Simulation summary

Calculations on Pca2₁ ZrO2 with 6.25% Si on the cation sites ((111) growth plane, 0% biaxial strain, disorder represented by a single quasi-random Zr30Si2O64 supercell) with r²SCAN+rVV10 yield a mean Bader charge of Si of 3.30 e, a mean Bader charge of Zr of 2.69 e and a mean Bader charge of O of -1.36 e.